Computed values

Ti4FeCoIn2 (P-1) / vdW-DF-C09 (remark: doubtful: it includes the strain energy of another functional's geometry) / E_mix (ref. Ti2CoIn and Ti2FeIn, both C2/m) 2.967 meV atom⁻¹
Ti8FeCo3In4 (P1) / HSE06 (remark: doubtful: it includes the strain energy of another functional's geometry) / E_mix (ref. Ti2CoIn and Ti2FeIn, both C2/m) 9.160 meV atom⁻¹
Ti8Fe3CoIn4 (P1) / HSE03 (remark: doubtful: it includes the strain energy of another functional's geometry) / E_mix (ref. Ti2CoIn and Ti2FeIn, both C2/m) 12.96 meV atom⁻¹